Simulation summary

- Y2MnRe3Al4C2 in Fmmm: r²SCAN+rVV10 V/N 15.6 Å^3/atom